{"formula": "Hg₂Sb₂Te₅", "sg": "P3m1, no. 156", "case": "29% unlike-species pairs, P3m1 ordering", "xc": "PET-MAD-S 1.6 (machine-learned potential)", "formation energy from the elements [eV per atom]": -0.08}
{"formula": "SnSi₄C₅", "sg": "P3m1, no. 156", "xc": "PBE+D3(BJ)", "remark": "doubtful: it includes the strain energy of another functional's geometry", "formation energy from the elements [eV per atom]": 0.01}
{"formula": "Pt₆TaGeSi", "sg": "P-6, no. 174", "xc": "PW91", "formation energy from the elements [eV per atom]": -0.43}
{"formula": "PZO", "sg": "Amm2, no. 38", "xc": "DFT-LDA", "remark": "doubtful: it includes the strain energy of another functional's geometry", "formation energy from the elements [eV per atom]": -2.77}
{"formula": "CuAlSi2N4", "sg": "I-4", "xc": "PET-OMAD-S+D3(BJ) (machine-learned potential)", "formation energy from the elements [eV per atom]": -1.11}
{"formula": "Cd₄SSeTe₂", "sg": "P2/m, no. 10", "xc": "PW91", "formation energy from the elements [eV per atom]": -0.36}
{"formula": "W₃Ta₂", "sg": "Fmmm, no. 69", "xc": "PET-OMAD-S (machine-learned potential)", "formation energy from the elements [eV per atom]": -0.02}
{"formula": "Li₂TaNbO₆", "sg": "Fm-3m, no. 225", "xc": "r²SCAN", "formation energy from the elements [eV per atom]": -2.74}